Simulation summary

Q: What does DD-r2SCAN give for P on Ga's site in zinc-blende GaP in F-43m (net spin 0 μB at charge +2 and 1 μB at charge +1) (remark: other motions may carry the capture; such barriers missed their lab check, and real ones can be far lower)?
A: The activation barrier for capture of an electron at charge +2, Marcus model is 0.45 eV.

Task: estimate the r2SCAN result for an O atom (bonded to 1 In, 1 Ga and 1 Zn; 3.33 Å from the defect) at an O vacancy holding one H (charge -1; as H on metal; the missing O was bonded to 1 In, 2 Ga and 1 Zn; nearest metals Ga at 1.8 Å, Ga at 2.2 Å, In at 2.5 Å, Ga at 3.0 Å and Zn at 3.2 Å) in amorphous InGaZnO_x (In/Ga/Zn molar ratio 3/2/1) (remark: such values missed their lab check; a learned potential made the glass; it may ionize in a larger cell; metals trap two of the electrons, and in HSE06 such forms are almost never as stable as charge +1; includes a lasting rearrangement of the glass; the sign means little, as η is near 1).
Answer: ¹⁷O quadrupole coupling constant (C_Q) -4.56 MHz and quadrupolar asymmetry 0.97

Q: What does TASK give for C_N near the interface of pseudomorphic Al<sub>0.25</sub>Ga<sub>0.75</sub>N on GaN(0001) (3.6 Å into the Al0.25Ga0.75N from interface 1, the Ga face, (0001), of GaN against Al0.25Ga0.75N) (remark: one site in one model; the same calculation in HSE06 missed its lab check)?
A: The trap energy E<sub>T</sub> − E<sub>V</sub> for the 0/-1 transition, with respect to the GaN valence band is 0.51 eV.

Q: What does harmonic transition-state theory on optB88-vdW//rev-vdW-DF2 give for *CH<sub>2</sub>N → *CH<sub>2</sub> + *N on the Al/Ru-terminated RuAl(110) facet (remark: the same calculation in rev-vdW-DF2 missed its lab check on barriers)?
A: The log10(k<sub>f</sub>/s⁻¹) at 200 °C is -3.8, the log10(k<sub>f</sub>/s⁻¹) at 300 °C is -0.8, the log10(k<sub>f</sub>/s⁻¹) at 400 °C is 1.3 and the lg(k<sub>rev</sub>/s⁻¹) at 300 °C, site-normalised, unit coverages is -1.4.

Q: What does rev-vdW-DF2 give for the reaction Co(acac)2* → Co(CH3C(O)CHC(CH2)O)(acac)* + H* on Co/Si-terminated CoSi(100) precovered with 6.4 Cl per nm² (1.56 nm² cell, acac: acetylacetonate) (remark: this method missed its lab check on clean surfaces' barriers; it binds differently on the clean surface)?
A: The change in apparent activation energy relative to the clean surface, both measured from the gas phase is 2.49 eV.

Task: estimate the r2SCAN+rVV10 with HSE06 band edges result for interstitial Si in galena (PbS) in Fm-3m (with the pure elements as reservoirs) (remark: a lower state may be missing; not checked against measurements).
Answer: midgap formation energy 1.31 eV and defect charge state q (E<sub>F</sub> at midgap) 4 e

Q: What does PBEsol on HSE06 geometries give for Cu on Ge's site in diamond-cubic Ge in Fd-3m (at the measured lattice, charge -1, spin 1, about C3v symmetry, nucleus: Cu with 4 Ge at 2.31 to 2.35 Å, part of the defect and with the most spin) (remark: transition-metal guests' couplings missed their lab check; the ground state is unsure; probably depends on the cell's size; sensitive to the k-mesh; rough, as it's sensitive to the k-mesh; the orbital term is left out, and may be large)?
A: The dipolar ⁶³Cu hyperfine coupling A<sub>dip</sub> (A∥ = A<sub>iso</sub> + 2A_dip) is -18.3 MHz.

Q: What does PBEsol ΔSCF on r2SCAN+rVV10 geometries give for a C atom (in C2H6In; bonded to 3 H and In; C-In 2.15 Å) of the adsorbed product of the step O-H* + InMe3 → O-InMe2* + CH4 on amorphous Al2O3 with 7.2 OH per nm² (coverage 0.90 per nm²) (remark: its lab check passed, but had no case like this; one small patch, and a learned potential made the glass; the surface is metastable, as it has a lower form; the product may have lower forms)?
A: The binding energy E<sub>b</sub> of the carbon 1s level with respect to the vacuum level of the surface without adsorbates (calibrated to one measured line) is 289.53 eV.